DFT results

Calculations on a (100) slab of SrPd$_4$Si$_4$ (ca. 8 Å thick, in the ordered crystal's own setting, outermost Pd sites occupied by Cu) with DFT (r2SCAN) yield a work function of 4.3 eV.
Calculations on Ca$_2$SnS$_4$ (space group Pbam, #55) with hybrid DFT (HSE06) yield a calculated band gap of 1.8 eV. When Ca2SnS4 (orthorhombic) is measured, the band gap is 2.32 eV.
Calculations on a 2D sheet of Sn$_2$PtSe$_6$ (space group C2/m, #12) (2-layer-thick film) with optPBE-vdW yield an ionization energy of 5.8 eV.
With DFT (r2SCAN), we obtain for V substituting for Ti in Zr3Ti3NiSb2 (space group P31m) (1 in 9) a lattice constant a of 7.370 Å, a lattice constant c of 3.691 Å, a mean distance from the doped site to its 2 nearest neighbours of 2.489 Å and a change in volume per atom of -0.674 %.
With TM, we obtain for a cerium atom occupying a titanium lattice site in epsilon-dititanium nitride (space group P4$_2$/mnm, #136) (12.5% Ce doping) a density of states within about 0.4 eV of the Fermi level of 0.821 states/eV per atom.
With mBEEF, we obtain for Al$_8$Sb$_3$P$_5$ (space group C2, #5) a mean electron mass of 0.43 m_e.
Calculations on Sr$_2$TeSe$_5$ (space group Cmm2, #35) with DFT (PBEsol) yield a mean electron mass of 0.38 m_e.
Calculations on Y$_2$Sc$_2$BiTe$_3$ (space group Cmmm, #65) with PET-MAD-S 1.6 (machine-learned potential) yield an energy of formation of -1.3 eV/atom.
With DFT (r2SCAN), we obtain for PtCu$_3$Zn (space group C2/m, #12) a density of states within about 0.2 eV of the Fermi level of 0.313 states/eV per atom.
With rVV10, we obtain for a silver atom occupying a molybdenum lattice site in alpha-molybdenum trioxide (12.5% Ag doping) (remark: doubtful: the moment doesn't fit the electron count, so bands are partly filled on this k-mesh) a net spin moment of the cell of 1.923 μB and a largest spin moment on one atom of 0.874 μB.
Calculations on BiInSb$_2$Se$_6$ (space group Cm, #8) with DFT (LDA) yield a mean electron mass of 0.21 m_e.
With DFT (r2SCAN), we obtain for a neutral S vacancy in NiSO4 (space group Cmcm) (48-atom cell) (remark: not the ground state) a mean outward shift of the defect site's first shell of neighbours of -0.260 Å and a largest shift of a host atom of 1.465 Å.